| crystal | symmetry | method | remark | result |
|---|---|---|---|---|
| Mn₇SiO₁₂ | I4₁/acd | DFT-r2SCAN | - | elastic shear modulus 70 GPa; modulus of elasticity 187 GPa |
| Mn₂Co₄GaGe | R3̄m | DFT-r2SCAN | - | bulk modulus K 203 GPa |
| Ta₂Ga₄C₅ | R3̄m | DFT-r2SCAN | - | mean atomic volume 11.7 Å^3/atom |
| SrLaMgTaO₆ | Pc | DFT-r2SCAN | - | bulk modulus K 149 GPa |
| antiperovskite Nd₃PbN | - | DFT-r2SCAN | - | E_form -1.04 eV per atom |
| La₄As₃S | Cmmm | DFT-r2SCAN | - | e-ph-limited resistivity at 300 K, minimised over current direction 24.33 μΩ cm |
| Ti₂VMo₂(112̄0) | R3̄m | DFT-r2SCAN | - | γ_surf 2.34 J/m^2 |
| Na₃Cd₂In₉(011) | Immm | r2SCAN+rVV10 | perhaps lowered by a distortion | γ_surf 0.68 J/m^2 |